First-principles data

We ran r2SCAN meta-GGA on amorphous AlO1.09N0.27 in contact with Si3Ge (remark: a learned potential made the glass; this method failed its lab check) and found that its insulator density is 2.942 g/cm³ and its high-frequency dielectric constant of the insulator is 2.980.